Zr5Al3C (P63/mcm) / DFT (r2SCAN) / elongation of the Wulff polyhedron: 1.05 / particle flatness (Wulff model): 1 / surface area fraction of the dominant form on the equilibrium crystal shape: 32 % / weighted surface energy of the Wulff shape: 1.82 J m⁻² / ΔEf (5 nm particle): -0.305 eV per atom / sphericity Ψ of the equilibrium particle shape: 0.97
La2NiSb2 (P63/mmc) / r2SCAN+rVV10 / elongation of the Wulff polyhedron: 1.01 / particle flatness (Wulff model): 1 / surface area fraction of the dominant form on the equilibrium crystal shape: 45 % / weighted surface energy of the Wulff shape: 1.04 J m⁻² / ΔEf (5 nm particle): -0.942 eV per atom / sphericity Ψ of the equilibrium particle shape: 0.95
Hf2ZrO (Cc) / r2SCAN+rVV10 / elongation of the Wulff polyhedron: 1.05 / particle flatness (Wulff model): 1.009 / weighted surface energy of the Wulff shape: 2.22 J m⁻² / ΔEf (5 nm particle): -1.214 eV per atom / sphericity Ψ of the equilibrium particle shape: 0.95
Ge3Se4 (C2/m) / r2SCAN+rVV10 / elongation of the Wulff polyhedron: 1.08 / particle flatness (Wulff model): 1.17 / surface area fraction of the dominant form on the equilibrium crystal shape: 26 % / weighted surface energy of the Wulff shape: 0.30 J m⁻² / ΔEf (5 nm particle): -0.105 eV per atom / sphericity Ψ of the equilibrium particle shape: 0.91